Crystal, System, Theory, Remark, ⁶⁷Zn quadrupole coupling C_Q (eQV_zz/h) [MHz], EFG asymmetry parameter η
amorphous 1:3:6 indium-gallium-zinc oxide, "Zn atom (with a share of the trapped electrons; neighbours O at 1.99, 2.03 and 2.15 Å; nearest metal Zn at 2.41 Å; 2.61 Å from the defect) at interstitial H (charge -1; as a hydroxyl; nearest metals Zn at 2.6 Å, Zn at 2.6 Å, Zn at 2.6 Å, Ga at 2.6 Å and Zn at 2.8 Å)", HSE06 on r2SCAN geometries, "such values missed their lab check; a learned potential made the glass; it may ionize in a larger cell; metals trap two of the electrons, and in HSE06 such forms are almost never as stable as charge +1; includes a lasting rearrangement of the glass", 24.4, 0.59